Formula & Symmetry & System & Method & Remark & CBM depth below vacuum [eV] & experiment \\
\hline
w-indium nitride & - & (10$\bar{1}$0)-oriented surface, 12.4 Å thick film & DFT (PBE) & - & 4.90 & InN (P63mc): electron affinity = 5.8 eV (approximate) \\
Si$_{3}$H & - & two-dimensional crystal & HSE06 hybrid DFT & - & 3.42 & - \\
GaAlN$_{2}$ & P3m1 & (11$\bar{2}$0)-oriented surface, 7.9 Å thick film & PBE0@PBE & - & 2.82 & - \\
LaCoO3 & R-3c & (11-20) surface, 10.8 Å film & r2SCAN meta-GGA & - & 4.93 & - \\
NaC & I41/acd & (110) surface, 9.5 Å film & DFT (PBEsol) & - & 1.64 & - \\
WMoS$_{2}$Se$_{2}$ & - & Bi atom occupying a Se lattice site (BiSe) (next to 1 Mo and 2 W) in a sheet, site fraction 1/12 & r²SCAN+rVV10 & doubtful & 5.71 & - \\
Sn$_{7}$S$_{2}$Se$_{5}$ & C2/m & (110)-oriented surface, 8.1 Å thick film & DFT (PBEsol) & - & 4.15 & - \\
ZIS & - & neutral S-site vacancy (VS) (next to 3 In and 1 Zn) in a sheet, 28 atoms per supercell & PBE+D3 & doubtful & 5.22 & - \\